compound, space group, case, theory, calculated largest eigenvalue gap in the neighborhood of the Fermi level [eV], calculated electronic gap between occupied and empty levels [eV], net spin magnetization integrated over the cell [μB], highest spin magnetic moment among all atomic sites [μB]
tetragonal ZrGe5N8, "I-4, #82", "neutral Ge vacancy (V_Ge) (site 1 of 2), supercell of 28 atoms", DFT-HSE06, 1.337, 1.337, 4, 0.682